- BaS2O6 (space group Pa-3): HSE06 hybrid DFT net spin moment 0.0 μB per atom
- CoGeTe (space group P21/c), (001) surface, no spin: r2SCAN+rVV10 surface energy σ 1.1 J m⁻²
- TaTiLaSrO4N2 (space group P1, No. 1): r2SCAN meta-GGA V/N 13 A^3/atom
- ThRuAsO (space group P4/nmm), (001) surface: r2SCAN meta-GGA surface energy σ 1.4 J m⁻²